Computed values

formula, space group, system, theory, surface energy [J/m²]
Y6PtSe2S3(100) surface, C2/m, "outermost layer Y2SeS, subsurface Y2PtS", DFT-r2SCAN, 0.58
LaPdAuGe2(100) surface, P4/nmm, "outermost layer LaPdAuGe2, subsurface LaPdAuGe2", DFT-r2SCAN, 1.11